Calculated properties

Crystal, Space group, System, Functional, Result
ScZrTi2P2, I4mm, "neutral Ti vacancy, 30-atom cell, from the pure elements", PET-MAD-S 1.6 (machine-learned potential), defect formation energy 1.52 eV
tetragonal La2Au3AgSi4, P-4m2, "gold-site palladium (5-fold site), 1 in 12", r²SCAN+SOC, density of states within about 0.4 eV of the Fermi level 0.319 states/eV per atom
MgCdZn4O6, C2/m, "(100) surface, 13.0 Å film", DFT (r2SCAN), surface energy 1.03 J/m2
monoclinic Ge2Bi2Se5, Cm, -, DFT (r2SCAN), mean distance from Bi to its 6 nearest neighbours 2.950 Å